Calculated properties

Compound; Symmetry; Functional; Density of states at the Fermi level [per eV per atom]
Ca2IrGe2; C2/m; DFT-r2SCAN; 0.35
Sr₃IrSn₃; C2/m; DFT-r2SCAN; 0.53
Nb₃B₂; P4/mbm; DFT-r2SCAN; 0.27
Ag3TiF8; C222; DFT-r2SCAN; 0.40